Task: estimate the HSE06 result for the (110) facet of monoclinic IrV₂Te₆ (space group C2/m, #12) (slab thickness = 7.7 Å).
Answer: density of states within about 0.2 eV of the Fermi level 0.198 states/eV per atom, spin polarisation near the Fermi level 35.74 % and largest spin moment on one atom 2.302 μB

Q: What does HSE06 give for the (101̄0) facet of hexagonal Fe₃RuTa₂ (space group P6₃/mmc, #194) (slab thickness = 8.2 Å)?
A: The density of states within about 0.2 eV of the Fermi level is 0.437 states/eV per atom, the spin polarisation near the Fermi level is 6.66 % and the largest spin moment on one atom is 3.422 μB.

Task: estimate the AM05 result for the (110) facet of tetragonal ZnSc₂Mg (space group P4mm, #99) (slab thickness = 8.9 Å).
Answer: density of states within about 0.2 eV of the Fermi level 1.152 states/eV per atom

Task: estimate the GGA-PBEsol result for the (001) facet of tetragonal CuPt₂ (space group I4/mmm, #139) (slab thickness = 22.3 Å).
Answer: density of states within about 0.2 eV of the Fermi level 1.302 states/eV per atom

Q: What does BEEF-vdW give for the (110) facet of tetragonal Al₅PdCo₄ (space group P4/mmm, #123) (slab thickness = 6.0 Å)?
A: The density of states within about 0.2 eV of the Fermi level is 0.671 states/eV per atom, the spin polarisation near the Fermi level is -6.89 % and the largest spin moment on one atom is 0.598 μB.

Q: What does HSE06 give for the (10-10) surface of Rh2In2Sn (space group P-3m1) (3.8 Å film) (remark: doubtful)?
A: The density of states within about 0.2 eV of the Fermi level is 0.553 states/eV per atom.

Q: What does r²SCAN give for the (112̄0) facet of rhombohedral Sr₂P (space group R3̄m, #166) (slab thickness = 6.7 Å)?
A: The density of states within about 0.2 eV of the Fermi level is 0.573 states/eV per atom.

Task: estimate the optB88-vdW result for TaSn (space group P213).
Answer: density of states within about 0.2 eV of the Fermi level 0.399 states/eV per atom

Q: What does GAM give for the (010) facet of monoclinic Cu₅Rh (space group C2/m, #12) (slab thickness = 7.3 Å)?
A: The density of states within about 0.2 eV of the Fermi level is 0.476 states/eV per atom.

Q: What does HSE06 give for tetragonal Sn₃PdBa (space group I4mm, #107)?
A: The density of states within about 0.2 eV of the Fermi level is 0.301 states/eV per atom.

Task: estimate the r²SCAN result for the (010) facet of orthorhombic ZnTa₂Ti₂ (space group Fmmm, #69) (slab thickness = 8.7 Å).
Answer: density of states within about 0.2 eV of the Fermi level 1.229 states/eV per atom

Q: What does GGA-PBEsol give for a (100)-oriented film of Sc₂Te (approximately 8 Å thick)?
A: The density of states within about 0.2 eV of the Fermi level is 1.360 states/eV per atom.